{"compound": "YNiAu (001)", "space_group": "P21/c", "system": "13.7 Å film", "method": "HSE12s", "density of states within about 0.2 eV of the Fermi energy [states/eV per atom]": 0.500}
{"compound": "LiCl2 (100)", "space_group": "P-1", "system": "7.0 Å film", "method": "SG4", "IP [eV]": 7.16}
{"compound": "Hf5ZrCoIn2", "space_group": "Amm2", "method": "PET-OMat-S (machine-learned potential)", "volume [Å³/atom]": 21.0}
{"compound": "Ag3Cu3Sn2", "space_group": "P4mm", "system": "Cd substituting for Sn (next to 4 Ag and 8 Cu), 1 in 8", "method": "r2SCAN", "density of states within about 0.4 eV of the Fermi energy [states/eV per atom]": 0.251}